Computed values

| Crystal | Space group | Case | Functional | Result |
|---|---|---|---|---|
| MnGe | No. 194 | (10-12) slab, slab: large | r²SCAN | ΔE_O* (r2SCAN) -0.16 eV |
| Cd6Ag8Pd3Ba2 | No. 166 | (10-11) slab | r²SCAN | ΔE_O* (r2SCAN) -0.06 eV; CO adsorption energy using the regularized-restored SCAN (r²SCAN) functional -1.45 eV; difference in adsorption energy (O minus CO) at the r2SCAN level 1.39 eV |
| Co8Fe | No. 162 | (0001) slab, slab: large | r²SCAN | ΔE_O* (r2SCAN) -0.39 eV |
| Al4Fe5Mn | No. 47 | (150) slab | r²SCAN | ΔE_O* (r2SCAN) -1.31 eV; ΔE_N* (r2SCAN) -1.73 eV; nitrogen adsorption energy minus oxygen adsorption energy with the r2SCAN meta-GGA functional -0.43 eV |